Calculated properties

monoclinic RbAg₂HfF₈ (C2/m, #12)
functional: r2SCAN shifted to the HSE06 gap
refractive index at 589 nm (along c): 1.16
refractive index at 589 nm (along b): 1.45
refractive index at 589 nm (perpendicular to the bc plane): 1.52